Compound; Space group; System; Theory; Remark; Result; experiment
Ag2O3; #43; -; r2SCAN; -; "density 7.00 g/cm³; energy relative to the most stable decomposition products 82 meV per atom; energy of cohesion 2.88 eV/atom"; density 7.084 g/cm³
Pd4SiAs(114); #62; -; r2SCAN; -; γ_surf 1.13 J/m2; -
TiAl3-type NbGa3(112); -; -; RPBE; -; "H adsorption energy (RPBE) -0.20 eV; N adsorption energy (RPBE) -0.31 eV; ΔE_H* − ΔE_N* (RPBE) 0.11 eV"; -
ordered GaSe0.5S0.5; #164; -; G0W0 with spin-orbit coupling; -; calculated energy band gap 2.56 eV; -
Ni12Pd12Si24C; Pm; no spin; r2SCAN; -; atomic volume 13.3 Å3/atom; -
Pr2MgSb4; #115; -; r²SCAN+rVV10; -; atomic volume 29.8 Å3/atom; -
Sm5In2Te2; #64; hydrogen at an interstitial site (H_i); r²SCAN+rVV10; 4f moments left out; "binding energy E_b of one inserted H atom 0.48 eV; volume change on inserting one H atom 5.4 Å^3; ΔM_tot of the cell on adding one H atom -0.93 μB"; -
ordered CdSn0.5Si0.5As2; #82; -; HSE06 with spin-orbit coupling; -; "E_g (HSE06+SOC) 0.83 eV; HSE06 valence-band split-off gap Δ_so 0.352 eV; VB-edge spin splitting Δ_v from HSE06 0.000 meV; HSE06 k-linear spin-splitting coefficient at the VBM 0.24 eV Å; Rashba contribution to the spin texture at the valence band edge (HSE06) 0.00 %; uniaxial share of the spin texture around the valence band maximum, calculated with HSE06 50 %"; -
Fe2Co(213); #139; -; r2SCAN; -; γ_surf 2.90 J/m2; -
ScSeS(011); #2; -; band alignment in G0W0 (on r²SCAN's bands); -; "ionization energy (G0W0) 6.55 eV; G0W0 electron affinity of the most stable surface 4.60 eV"; -
HgC3N2H6Cl2; #70; -; r²SCAN+rVV10; -; "density 3.64 g/cm³; energy relative to the most stable decomposition products 260 meV per atom; energy of cohesion 3.83 eV/atom"; -
Sr3Fe3SbSi2O14; #150; -; HSE06; -; "calculated lowest direct bandgap 4.39 eV; density 4.45 g/cm³; energy relative to the most stable decomposition products -13 meV per atom"; -
MgMnTi2O6; #146; -; r²SCAN+U; -; calculated energy band gap 2.56 eV; -
Mg5Pt3; #12; -; r²SCAN, for its lowest face; -; "surface formation energy per unit area 1.04 J/m2; electron work function 3.85 eV"; -
Y3Au4Si4; #71; -; r2SCAN; -; atomic volume 19.6 Å3/atom; -
ScPtCu2(111); #123; -; r2SCAN; -; γ_surf 1.19 J/m2; -
Zr3SiO8; I-42m; (001) surface; r²SCAN+rVV10; -; "semilocal EA 3.43 eV; IE (semilocal DFT) 7.95 eV"; -
GeSeCl2; Pnna; Ga on Ge's site; r²SCAN+rVV10, against HSE06's band edges; -; "distance of the deepest charge transition level from the closer band edge 1.59 eV; E_A − E_V of the dopant 1.59 eV"; -
Pd6SnSb; #123; -; PBEsol; -; formation energy from the elements -0.47 eV/atom; -
Ca4Ge2O; P21/m; -; r2SCAN; -; atomic volume 25.4 Å3/atom; -
MnCo8; I4/mmm; (211) surface; r2SCAN; -; work function Φ 4.44 eV; -
Cu3PSe4; Pmn21; interstitial Ge; the study of a defect (r²SCAN, against HSE06's band edges); -; "defect formation enthalpy at mid-gap E_F under the growth conditions most favourable to the defect 2.42 eV; interstitial formation energy at mid-gap (elemental reference) 1.46 eV"; -
S4N2(100); #102; -; the study of adsorption in HSE06 (starting from r²SCAN+rVV10's structures); -; E_ads of CO (HSE06) -0.02 eV; -
Zr6Si2O15; #8; compare: elements; LDA; -; "V_0 (LDA) 10.76 Å3/atom; E_f (LDA) -3.524 eV/atom"; -
SnGe2O6; #136; -; HSE06; -; "calculated lowest direct bandgap 3.21 eV; calculated E_gap with SO coupling 3.22 eV"; -
double perovskite Ba2YSbO6; Fm-3m; -; r2SCAN; -; atomic volume 15.0 Å3/atom; -
Al2GeTe; #122; -; an optimally tuned hybrid with spin-orbit coupling; -; calculated energy band gap 1.60 eV; -
AgZnInTe3; C2221; no spin; r²SCAN+rVV10; -; formation energy from the elements -0.39 eV/atom; -
MnRh6In5; #65; -; r2SCAN; the magnetic order is undecided; "max. atomic moment 4.15 μB; magnetization 0.00 T; absolute DOS spin polarization at E_F 0.00 %; energy advantage of parallel spin alignment over the best alternative arrangement 0.0 meV per magnetic atom"; -
Ti7Ta(CO3)16; P-1; -; r2SCAN; -; "density 2.87 g/cm³; energy relative to the most stable decomposition products 57 meV per atom; energy of cohesion 6.11 eV/atom; Fermi-level density of states 0.09 per eV per atom"; -
V2C; P-3m1; (01-12) surface; r2SCAN; -; γ_surf 2.90 J/m2; -
InGeSe; R-3m; -; derived from HSE06, and from the study of doping limits (r²SCAN+rVV10, against HSE06's band edges); -; doping-limit window width 2.00 eV; -